r2SCAN+rVV10 predicts that a surface Zn atom (bonded to 4 O; 1.3 Å below the adsorbate-free surface's top heavy atom) beside the adsorbed product of the step OH* + HCOOH → O2CH* + H2O on hydroxylated wurtzite ZnO(0001), with 5.6 bridging OH per nm² (coverage 0.92 per nm²) (remark: the slab has an unscreened polarization field; the product may have lower forms) has a minimum bond distance r_min(Zn–O) of 1.96 Å and a largest bonded Zn–O distance of 2.11 Å.